Simulation summary

Pca2₁ ZrO2 with 6.25% Al on cation sites, compensated by vacancies on 1.56% of O sites, (111) film with εxx = εyy = +1% in the film plane, one quasirandom Zr30Al2O63 supercell, monodomain, index 1 for the long axis, index 3 for the polarization direction relative to fluorite; LDA (remark: not checked against measurements); stiffness tensor element c44 59 GPa; stiffness tensor element c55 47 GPa; stiffness tensor element c66 90 GPa
Pca2₁ Hf0.5Zr0.5O2 with 6.25% Al on cation sites, compensated by vacancies on 1.56% of O sites, (111) film with εxx = εyy = -1% in the film plane, one quasirandom Hf15Zr15Al2O63 supercell, monodomain, index 1 for the long axis, index 3 for the polarization direction relative to fluorite; r2SCAN+rVV10 (remark: not checked against measurements); piezoelectric strain coefficient d33,f of a clamped thin film, normal to the film plane -7.24 pm/V
pristine CoSi2(111) terminated by a complete Si–Co–Si triple layer, surface Si atom (bonded to 3 Co and 3 Si, and to Cl of the adsorbate; level with the adsorbate-free surface's top heavy atom) beside intact adsorbed AlMe2Cl, adsorbate coverage of 0.91 per nm²; r2SCAN+rVV10 (remark: at best metastable, as a reacted form is lower); minimum Si–Co bond length 2.25 Å; longest Si–Co bond 2.29 Å; shortest Si-Si bond distance 2.58 Å; maximum bond distance r_max(Si–Si) 2.59 Å; Si(surface)-Cl(adsorbate) bond distance 2.21 Å
SiBr2CH3 adsorbed on Si-terminated NbSi2(10-12); rev-vdW-DF2 (remark: some starts fell apart, so it may be short-lived); net Bader charge of the adsorbate -0.42 e; ΔΦ (after minus before adsorption) at one adsorbate per 1.53 nm² -0.12 eV; largest harmonic frequency of the adsorbed species 3028 cm-1
Si42C10O64 model of amorphous silicon oxycarbide containing 9 at.% carbon and no hydrogen, reaction Si-C + NH3 → Si-NH2 + H-C of one molecule with one Si-C bond, for a representative 1.89 Å bond between the Si under attack (bound to 3 O, 1 C) and the leaving-group C (bound to 4 Si, at 107°, 114° and 117° to the bond); r2SCAN on r2SCAN+rVV10 geometries (remark: the same calculation in r2SCAN+rVV10 missed its lab check on reaction energies; the glass is a bond-switching model); net reaction energy E_rxn (reference: molecule in vacuum and empty glass matrix, negative values favorable) 1.93 eV
CH3NHCHC adsorbed on the Ni(111) surface; optB88-vdW//rev-vdW-DF2 (remark: the same calculation in rev-vdW-DF2 missed its lab check); formation energy relative to CH4(g), NH3(g) and H2(g) 2.89 eV
hydrogen at the symmetric [-111] tilt boundary Σ7 (321) of fcc rhodium, interstitial solute, areal density 1.23 nm⁻²; r2SCAN + Landauer transport (remark: this method missed its lab check on pure metals' clean boundaries; may not be converged); ΔγGB (specific resistance change from the clean GB) -0.003 fΩ m²; areal resistance 0.500 fΩ m²; 1 − T̄ (T̄ = mean electron transmission probability) 53.6 %; Landauer conductance per unit area 1.072 ×10¹⁵ S/m²
amorphous InGaZnO4 with a low mass density of 4.75 g cm⁻³, O atom (bonded to 1 In, 1 Ga and 1 Zn; 3.69 Å from the defect) at an O vacancy holding one H (charge +1; as H on metal; the missing O was bonded to 3 In; nearest metals In at 2.0 Å, In at 2.2 Å, In at 2.3 Å, Ga at 3.2 Å and Zn at 3.6 Å); r²SCAN (remark: such values missed their lab check; a learned potential made the glass); C_Q (e²qQ/h) of ¹⁷O 3.82 MHz; EFG tensor asymmetry 0.66
reactant-side complex on the gas-phase potential energy surface for MoO2Br2 + B(OH)(OSiH3)2 → MoO(OB(OSiH3)2)(OH)Br2, singlet; second reactant: a molecular model of boron's hydroxyl; surface modeled: silica; PBE0-D3(BJ)//ωB97X-D3(BJ) (remark: not checked against measurements); enthalpy change from the free reactants at 298 K -25.8 kJ mol⁻¹
methylated a-SiO2 (SiOCH model) with 2.8 Si-CH3 and 1.4 OH per nm², reaction CoCp(CO)2 → Co(C5H5)(CO)* + CO (CoCp(CO)2 = dicarbonyl(cyclopentadienyl)cobalt) at a full inhibitor layer of bis(dimethylamino)dimethylsilane (bound by SiMe2(NMe2)2 + H* → SiC4H12N* + C2H7N; 0.7 per nm²), 10 Pa gas pressure, 1.45 nm² cell; transition-state theory on rev-vdW-DF2//r2SCAN+rVV10 (remark: not checked against measurements; one patch of a glass that a learned potential made; the slab may have a lower form; with estimated vibrations); base-10 logarithm of the unimolecular rate constant from the adsorbed state in s⁻¹ at 250 °C -12.3
free-standing Hf0.5Zr0.5O2 slab (parent phase: antipolar orthorhombic Pbca, orientation: (100), cation layers: 6), Miller indices referred to a 10.0 × 5.2 × 5.1 Å cell, alternating Hf and Zr planes, 3 H2O adsorbed per 27 Å² cell on each surface; r2SCAN+rVV10 (remark: not checked against measurements; some molecules are loosely bound and turn easily; sensitive to the arrangement of H); interlayer relaxation between cation layers 1 and 2 relative to the bulk (numbered from the surface with the higher vacuum level) -0.2 %; interlayer relaxation between cation layers 2 and 3 relative to the bulk (numbered from the surface with the higher vacuum level) -0.1 %; interlayer relaxation between cation layers 3 and 4 relative to the bulk (numbered from the surface with the higher vacuum level) 0.1 %; interlayer relaxation between cation layers 4 and 5 relative to the bulk (numbered from the surface with the higher vacuum level) -0.1 %; interlayer relaxation between cation layers 5 and 6 relative to the bulk (numbered from the surface with the higher vacuum level) -0.4 %
F-substituted monolayer MoS2 with 5.7 S atoms per nm² replaced, periodic surface cell, 1.40 nm² in area; HSE06//r2SCAN+rVV10 (remark: a rebuilt layer, which a real surface needn't reach); valence band maximum of the slab relative to vacuum -5.95 eV; LUMO energy of the slab with respect to the vacuum level -5.21 eV
bare Cu(111) slab, one impact of a neutral 15 eV Ar atom, at normal incidence, aiming point 0.1 Å from the highest Cu atom, line of incidence 0.10 Å from surface Cu and 1.36 Å from Cu at a depth of 2.1 Å, substrate at 0 K, depths relative to the highest substrate atom, positive into the substrate; r2SCAN molecular dynamics (remark: one trajectory, not a mean); E_kin,proj(t = 1.3 fs) 15.02 eV; E_kin,proj(t = 8.9 fs) 14.99 eV; E_kin,proj(t = 16.6 fs) 14.78 eV; E_kin,proj(t = 24.4 fs) 13.63 eV; E_kin,proj(t = 35.1 fs) 1.26 eV; E_kin,proj(t = 60.2 fs) 2.13 eV
cyclo[CCCHCHCH] adsorbed on Ru(10-11); RPBE//rev-vdW-DF2 (remark: the same calculation in rev-vdW-DF2 missed its lab check); E_form using CH4 gas and H2 gas as references 6.36 eV
stepped 4H-SiC(000-1) surface with bilayer steps, H-terminated except at the reaction site, reaction SiH3* → SiH3(g) (desorption of a radical) at a surface Si atom at a step's edge, next to an H-covered Si atom, in-plane cell area 2.62 nm²; r2SCAN+rVV10 (remark: not checked against measurements); ΔE_des 3.03 eV
α-aluminium oxide, point defect Sn_{Al}, q = -1, defect density 1×10²⁰ cm⁻³, without phonon-carrier scattering; HSE06 (partly with r2SCAN force constants) + T-matrix and Boltzmann transport (remark: the same calculation in r2SCAN missed its lab check on dopants that give free carriers; the defect's scattering is probably a little low; may not be converged in the phonon mesh); κL (⊥ c, 300 K) 25.0 W/(m·K); lattice contribution to the thermal conductivity in the c direction at 300 K 25.9 W/(m·K)
dissociation of an isolated WSCl molecule into WS and Cl⁻ upon capture of a free electron; B2GP-PLYP-D3(BJ)//ωB97X-D3(BJ) (remark: not checked against measurements; a ground state's spin is unsure; spin-contaminated); minimum energy thermochemically required for the reaction at 0 K 1.18 eV
La+Nb co-substituted HfO2 with the tetragonal P42/nmc structure (cation-site fractions: 6.25% La, 6.25% Nb), epitaxial constraint: polar phase (001), biaxial strain -2%, orientation of lowest energy for this phase, 1 SQS, Hf28La2Nb2O64; LDA (remark: not checked against measurements; the tetragonal cell is distorted, and is tetragonal only on average); smallest pseudocubic lattice constant 4.917 Å; intermediate pseudocubic lattice parameter 5.099 Å; longest edge of the pseudocubic cell 5.208 Å
H-covered InP(001)-2×2, neutral S atom on P's site, 1 H/dimer, cell area 1.39 nm²; HSE06-D3(BJ)//r2SCAN+rVV10 (remark: r2SCAN+rVV10 missed its lab check; includes a rearrangement of the surface); segregation energy from the ninth atomic layer to the top atomic layer (a covered site) (negative if favourable) -0.34 eV; segregation energy from the ninth atomic layer to the top atomic layer (a threefold site next to one anion) (negative if favourable) -0.54 eV
SiH3(NEt2) adsorbed on fluorinated monoclinic HfO2(-111), with 18.3 F per nm², coverage 0.76 per nm², intact; rev-vdW-DF2//r2SCAN+rVV10 (remark: not checked against measurements; the surface is metastable, as it has a lower form; a bond of the surface opens); adsorption energy E_ads (negative = exothermic) -0.71 eV
CCCCC adsorbed on Mo(110); rev-vdW-DF2; net Bader charge of the adsorbate -2.75 e; ΔΦ (after minus before adsorption) at one adsorbate per 1.12 nm² 0.16 eV; largest harmonic frequency of the adsorbed species 1345 cm-1
wurtzite-type AlN with indium substituted on 33.3% of the cation sites, (0001) film, εxx = εyy = -2%, single SQS cell (Al32In16N48), lowest unconstrained switching pathway found, 48 f.u. switched; r²SCAN (remark: not checked against measurements); ferroelectric switching barrier 92.8 meV per formula unit
tetragonal P42/nmc ZrO2 with Ge substituting 6.25% of the cations, epitaxial constraint: polar phase (001), biaxial strain 0%, orientation of lowest energy for this phase, 1 SQS, Zr30Ge2O64; LDA (remark: the same calculation in r2SCAN+rVV10 missed its lab check); energy above the polar Pca2_1 film -16.4 meV per formula unit
Langmuir–Hinshelwood step SiF(a) + H(a) → HF(a) + Si(a) on the Si-terminated (011) face of IrSi (cell edges ordered b < a < c); optB88-vdW//rev-vdW-DF2 (remark: the same calculation in rev-vdW-DF2 missed its lab check); activation energy Ea (reference: reactants adsorbed separately) 1.72 eV
IrF on CO-precovered Ir(111) (3.9 CO/nm²), slab area 1.03 × 10⁻¹⁴ cm² per cell; rev-vdW-DF2 (remark: this method missed its lab check on clean surfaces); ΔEf (vs. Ir(s), HF(g), H2(g)) 1.10 eV; E_ads − E_ads(clean surface), positive if weaker 0.40 eV
Si(111), with one Cl on each top Si atom, etch step H(g) → H (on its neighbour Si), with none of the surface's bonds parted (the first reaction of H• near the Si-Si back bond of (*Si)3SiCl), 1.15 nm² cell; transition-state theory on r2SCAN+rVV10 (remark: this method missed its lab check on barriers; another bond may react more easily; semilocal DFT tends to lower or remove radicals' barriers; the saddle may be that of another motion); common logarithm of the reaction frequency per free site in s⁻¹ at 25 °C, gas supplied at 1 Torr 2.3; common logarithm of the reaction frequency per free site in s⁻¹ at 250 °C, gas supplied at 1 Torr 3.5; common logarithm of the reaction frequency per free site in s⁻¹ at 600 °C, gas supplied at 1 Torr 4.2
an isolated pair of neutral P and Sc atoms, lowest electronic state found, relative to the separate atoms; scalar-relativistic ωB97M-V (remark: not checked against measurements); E_int at R = 1.6 Å 3.897 eV; E_int at R = 1.8 Å -0.413 eV; E_int at R = 2 Å -2.104 eV
CH3NCH2/Al3Ti(110) (Al-terminated); detailed balance with unit sticking on rev-vdW-DF2 (remark: this method missed its lab check on binding energies); log10 of the rate constant for desorption in s⁻¹ at 200 °C 4.2; log10 of the rate constant for desorption in s⁻¹ at 300 °C 6.6; log10 of the rate constant for desorption in s⁻¹ at 400 °C 8.2
CO adsorbed on the hydroxylated (010) surface of β-Ga2O3 bearing 5.8 terminal OH/nm² and 5.8 bridging OH/nm², intact molecule, surface coverage 0.73 nm^-2; r2SCAN+rVV10; net Bader charge of the adsorbate 0.01 e; vacuum-level change caused by the adsorbate -0.06 eV
reaction CCHCHCHC* → CHCHCHC* + C* on Si-terminated hexagonal MoSi2(10-11); r2SCAN+rVV10//rev-vdW-DF2 (remark: not checked against measurements); reaction energy E_rxn, non-interacting separate adsorbates 0.02 eV
hydrogen-covered Si(001)-(2×1) surface, apart from the reaction site, with one tin atom directly underneath that site, reaction Cl* + H* → HCl(g) (recombinative desorption) at neighbouring atoms of two dimers in one row (Si-Cl and Si-H), slab model with a 2.36 nm² lateral cell; rev-vdW-DF2//r2SCAN+rVV10 (remark: r2SCAN+rVV10 missed its lab check on barriers; a lower path may exist); E_act 2.72 eV; reverse activation energy from the adsorbed products -0.08 eV; overall energy barrier including desorption (largest rise from any state to a later one) 3.08 eV
Si3≡C• dangling bond near the Al2O3/4H-SiC(0001) interface, 0.9 Å into the 4H-SiC from interface 2, the C face, (000-1), of 4H-SiC against Al2O3, total charge 0, reaction: C• + H2 → C-H + H; r2SCAN+rVV10 + transition-state theory with a kT/h prefactor (remark: one path at one site in one model; the released atom ends up bonded, not free; the products have a lower arrangement; the same calculation in HSE06 missed its lab check); log10 of the reverse-reaction rate per second with zero-point vibrational energy correction, 125 °C 10.4; log10 of the reverse-reaction rate per second with zero-point vibrational energy correction, 400 °C 11.7